Computed values

* CaPd2Ga3 in P6/mmm, no. 191: DFT (PBEsol) lowest optical phonon at the zone centre (negative if imaginary) 56.15 cm⁻¹, resistivity from phonons at 300 K (in the basal plane) 25.75 μΩ cm, resistivity from phonons at 300 K (along c) 18.65 μΩ cm, electron-phonon coupling constant λ 0.655, electrons' mean free path at 300 K 5.522 nm
* Ta2Li in P2_1/m, no. 11: DFT (PBEsol) lowest optical phonon at the zone centre (negative if imaginary) 43.74 cm⁻¹
* Cu3AsSe4 in P-43m, at 0.5 GPa: SevenNet-0 (machine-learned potential) lowest optical phonon at the zone centre (negative if imaginary) 38.64 cm⁻¹
* ScGa2AlN4 in P-4m2, no. 115: optB88-vdW lowest optical phonon at the zone centre (negative if imaginary) 128.6 cm⁻¹
* TaNi2Al3 in P4/mmm, no. 123: DFT (PBEsol) lowest optical phonon at the zone centre (negative if imaginary) 107.6 cm⁻¹, resistivity from phonons at 300 K (in the basal plane) 13.67 μΩ cm, resistivity from phonons at 300 K (along c) 14.92 μΩ cm, electron-phonon coupling constant λ 0.303, electrons' mean free path at 300 K 11.45 nm
* SrMgZnAl in F-43m, no. 216, at 1.5 GPa: HISS+SOC lowest optical phonon at the zone centre (negative if imaginary) 109.3 cm⁻¹
* 2H-tantalum(IV) selenide, +0.8% uniaxial strain along [1-100]: rev-vdW-DF2 lowest optical phonon at the zone centre (negative if imaginary) 14.53 cm⁻¹
* Zr2SSeTe2 in P3m1, no. 156, -1% biaxial strain in the (0001) plane: r2SCAN+rVV10 lowest optical phonon at the zone centre (negative if imaginary) 23.84 cm⁻¹
* dilanthanum tritelluride in R-3c, no. 167: PET-MAD-S 1.6 (machine-learned potential) lowest optical phonon at the zone centre (negative if imaginary) 57.75 cm⁻¹, mean lattice thermal conductivity at 300 K 1.762 W/(m K), lattice thermal conductivity across the c axis at 300 K 1.592 W/(m K), lattice thermal conductivity along the c axis at 300 K 2.102 W/(m K), mean lattice thermal conductivity at 300 K with a single isotope of each element 1.775 W/(m K) [experimental value: La2Te3 (Th3P4 type, I-43d): thermal conductivity = 0.7 W/(m K)]
* TaS2H in R3m: DFT-LDA lowest optical phonon at the zone centre (negative if imaginary) 264.7 cm⁻¹, mean electronic relative permittivity 9.803, long-wavelength refractive index (mean over directions) 3.131
* CsKNb2O6 in R3m, no. 160: r2SCAN+D3(BJ)-ATM lowest optical phonon at the zone centre (negative if imaginary) 145.2 cm⁻¹, mean electronic relative permittivity 4.655, long-wavelength refractive index (mean over directions) 2.158, birefringence (extraordinary less ordinary index) -0.150
* RbAu3Si in R3m, no. 160, +1% biaxial strain in the (11-20) plane: PET-OMat-S (machine-learned potential) lowest optical phonon at the zone centre (negative if imaginary) 31.37 cm⁻¹